| Crystal | Space group | Case | Theory | Surface energy [J/m2] |
|---|---|---|---|---|
| LaSF (lanthanum fluorosulfide) | P-6m2 | (11-20) surface, 4.1 Å film | DFT-HSE06 | 0.50 |
| WTiC2 | P31m | (10-10) surface, 14.8 Å film | r²SCAN+SOC | 1.73 |